compound	symmetry	functional	result
Nb2Co3Ir3	#38	DFT-r2SCAN	sizes of spin moments (with spin-orbit coupling, Co) 1.48 μB
CsMnPuCl6	#149	r2SCAN+U	sizes of spin moments (with spin-orbit coupling, Mn) 4.51 μB; sizes of spin moments (with spin-orbit coupling, Pu) 4.55 μB; net spin moment (with spin-orbit coupling) 0.14 μB per formula unit